Computed values

According to DFT-PBE, SnGeSiN4 (Pm) (biaxially strained by -1% in the (100) plane) has a strain energy Es of 2.005 meV/atom and a mean in-plane stress (negative in compression) of -2.345 GPa.

At the MACE-MPA-0 (machine-learned potential) level, W2GeSi3 (Cm) (-3.6% biaxial strain in the (001) plane, other dimensions held) shows a strain energy Es of 82.79 meV/atom and a mean in-plane stress (negative in compression) of -28.68 GPa.

At the SevenNet-l3i5 (machine-learned potential) level, Ni2EuGe2 (I4/mmm) (uniaxial strain ε = -1% along [110]) shows a strain energy Es of 0.385 meV/atom and a σ_uniaxial (tensile > 0) of -0.728 GPa.

At the PET-OMAD-S+D3(BJ) (machine-learned potential) level, wurtzite GaN (P63mc) (+2.4% biaxial strain in the (10-10) plane) shows a strain energy Es of 14.57 meV/atom and a mean in-plane stress (negative in compression) of 8.422 GPa.

At the revTPSS level, CuAu-ordered AlGaN2 (P-4m2) (uniaxial strain ε = +3% along [001]) shows a strain energy Es of 5.079 meV/atom and a σ_uniaxial (tensile > 0) of 5.274 GPa.

According to PET-OMat-S (machine-learned potential), Si2GeO6 (C222) (+1.6% biaxial strain parallel to (001), zero out-of-plane strain) has a strain energy Es of 5.731 meV/atom and a mean in-plane stress (negative in compression) of 3.771 GPa.

According to DFT-PBE, MgCd3Zn4O8 (P3m1) (+0.75% biaxial strain in the (0001) plane) has a strain energy Es of 0.653 meV/atom and a mean in-plane stress (negative in compression) of 1.117 GPa.

According to PET-OMAD-S+D3(BJ) (machine-learned potential), Sc4YN5 (Immm) (biaxially strained by -0.8% in the (001) plane) has a strain energy Es of 2.112 meV/atom and a mean in-plane stress (negative in compression) of -3.768 GPa.

According to DFT-PBE, cubic AlAs (uniaxial strain ε = +1.5% along [001]) has a strain energy Es of 1.209 meV/atom and a σ_uniaxial (tensile > 0) of 1.124 GPa.

At the PET-OMat-S+D3(BJ) (machine-learned potential) level, Hf2SSe3 (P3m1) (+2.4% uniaxial deformation along [11-20], cell otherwise fixed) shows a strain energy Es of 5.262 meV/atom and a σ_uniaxial (tensile > 0) of 2.858 GPa.

At the PET-OMat-S (machine-learned potential) level, cubic Ba2BiTaO6 (Fm-3m) (-2% uniaxial strain along [001]) shows a strain energy Es of 4.845 meV/atom and a σ_uniaxial (tensile > 0) of -4.902 GPa.

According to PET-MAD-S 1.6 (machine-learned potential), Ge2BiSbTe5 (Cm) (biaxially strained by +0.8% in the (001) plane) has a strain energy Es of 0.910 meV/atom and a mean in-plane stress (negative in compression) of 0.565 GPa.

According to SevenNet-l3i5 (machine-learned potential), AgCaGe (P-62m) (biaxially strained by +0.5% in the (0001) plane) has a strain energy Es of 0.202 meV/atom and a mean in-plane stress (negative in compression) of 0.288 GPa.

At the PET-MAD-S 1.6 (machine-learned potential) level, GaAuSc (P6_3mc) (+1.6% biaxial strain parallel to (0001), zero out-of-plane strain) shows a strain energy Es of 7.993 meV/atom and a mean in-plane stress (negative in compression) of 4.191 GPa.

According to MACE-MPA-0 (machine-learned potential), Co2Ir (C2/c) (-2.25% biaxial strain parallel to (001), zero out-of-plane strain) has a strain energy Es of 24.19 meV/atom and a mean in-plane stress (negative in compression) of -15.31 GPa.

According to DFT (LDA), SnSiO4 (Cmmm) (+1.6% biaxial strain parallel to (100), zero out-of-plane strain) has a strain energy Es of 9.261 meV/atom and a mean in-plane stress (negative in compression) of 9.228 GPa.